DFT-r2SCAN gives Cu2 O2 Se2 Sr2 Zn1 (I4/mmm, tetragonal) a bulk modulus divided by modulus of rigidity of 2.11, a longitudinal acoustic velocity of 4.65 km s⁻¹, a shear-wave speed cs of 2.51 km s⁻¹, an average sound speed v_avg of 2.80 km s⁻¹, a θ_Debye of 325 K and a minimum phonon thermal conductivity of 0.82 W/(m K).